Calculated properties

crystal  space group  theory  CIELAB chroma C*ab  L*  a* (redness/greenness)  CIELAB b*  smallest eigenvalue of the plasma frequency tensor [eV]  ωp,mid/ωp,max (principal values)
NiVAs  #62  r2SCAN  1  76  0.00  1  0.60  0.88